Simulation summary

Compound & Symmetry & Case & Functional & Remark & Result \\
\hline
YCuSi & Pmmm & - & r²SCAN & - & N(E) within ~0.4 eV of E$_{F}$ 0.452 states/eV per atom \\
tetragonal CrGa$_{3}$Ti$_{4}$ (100) surface & I4/mmm & 6.4 Å film & HSE06 & - & work function φ 4.60 eV \\
tetragonal Mo$_{2}$TaW$_{5}$ & I4/mmm & neutral Mo antisite on the W site (next to 8 W), 32-atom cell & HSE06 & - & N(E) within ~0.4 eV of E$_{F}$ 0.335 states/eV per atom \\
Mg3Zr4 & P63/m & Al substituting for Mg, 1 in 12 & HSE06 & - & substitution energy E$_{sub}$ -0.71 eV \\
orthorhombic Ga$_{3}$N$_{2}$P (010) surface & Cmc2$_{1}$ & 8.8 Å film & PBEsol & - & electron affinity χ 3.93 eV \\
orthorhombic FeNTi$_{3}$ & Cmcm & - & HSE06 & - & N(E) within ~0.4 eV of E$_{F}$ 0.376 states/eV per atom \\
tetragonal Ru$_{3}$Ta$_{5}$ (110) surface & P4/mmm & 9.0 Å film & HSE06 & doubtful: it includes the strain energy of another functional's geometry & surface energy per unit area 2.56 J/m² \\
monoclinic C$_{4}$CrHf$_{4}$Ti & C2/m & neutral C vacancy defect (next to 1 Cr, 3 Hf and 2 Ti), 30-atom cell & HISS & - & N(E) within ~0.4 eV of E$_{F}$ 0.405 states/eV per atom \\